r2SCAN+D3(BJ) predicts that As4SO7 (#2) (at 1.5 GPa) has a CBM effective mass of 1.14 mₑ.
rSCAN predicts that BeHg3S4 (P-43m) (at 1 GPa) has a CBM effective mass of 0.12 mₑ.
r2SCAN+D3(BJ)-ATM gives K3Rb2AuO2Te (P-4m2) a CBM effective mass of 0.93 mₑ.
r2SCAN+D3(BJ) predicts that MgCdTe2 (Amm2) has a CBM effective mass of 0.18 mₑ.
LAK predicts that Ti2Pt2InSb (#122) (remark: doubtful) has a CBM effective mass of 0.73 mₑ.
LDA+U gives Li2MoO4 (#227) a CBM effective mass of 2.16 mₑ.
DFT-HSE06 gives CaSn2Te3 (#164) (-2% biaxial strain in the (0001) plane) a CBM effective mass of 0.17 mₑ.
DFT-r2SCAN gives CaSb2O4 (#139) a CBM effective mass of 0.32 mₑ.
r2SCAN+rVV10 predicts that H4MnAs3NS6 (R3) (+2.25% biaxial strain in the (0001) plane) has a CBM effective mass of 0.92 mₑ.
r2SCAN+rVV10 gives CS2 (#136) (at 2 GPa) a CBM effective mass of 0.86 mₑ.
rSCAN gives Sr4Hf3O10 (#139) (at 10 GPa) a CBM effective mass of 0.49 mₑ.
rVV10 predicts that C8H6O2 (P21/c) (remark: doubtful: two programs disagree under rVV10) has a CBM effective mass of 2.87 mₑ.
PBEsol+D3 gives Xe (Fm-3m) (at 8 GPa) a CBM effective mass of 0.39 mₑ.
DFT-r2SCAN gives CsKI2O6 (#6) a CBM effective mass of 0.56 mₑ.
DFT-HSE06 predicts that YCuSTe (#14) (+1.5% shear strain between [010] and [100]) has a CBM effective mass of 0.50 mₑ.
DFT-r2SCAN gives LaTlSeTe (#187) (remark: doubtful) a CBM effective mass of 1.32 mₑ.
DFT-PBEsol predicts that Li2CuTaSe2S2 (#42) has a CBM effective mass of 0.55 mₑ.
DFT-PBEsol gives Sr2YBiO2Te3 (#8) (+2.4% biaxial strain in the (001) plane) (remark: doubtful) a CBM effective mass of 0.65 mₑ.
DFT (LDA) gives SbInF6 (#148) (remark: doubtful: it relaxed to a cell whose proportions differ from the given one's by over 8%) a CBM effective mass of 0.62 mₑ.
DFT-PBEsol predicts that Ba2AgSbO6 (#87) (+2.4% uniaxial strain along [001], other dimensions held) (remark: doubtful) has a CBM effective mass of 1.85 mₑ.
DFT-r2SCAN predicts that Ti4IrRh3As4 (P-43m) has a CBM effective mass of 0.62 mₑ.
r2SCAN+rVV10 predicts that IrTeF (#156) has a CBM effective mass of 0.97 mₑ.
MS-PBEl gives CsRbBi2O5 (#1) (remark: doubtful) a CBM effective mass of 1.35 mₑ.
AM05 gives Ba3ZrTi2O9 (P-3m1) a CBM effective mass of 0.57 mₑ.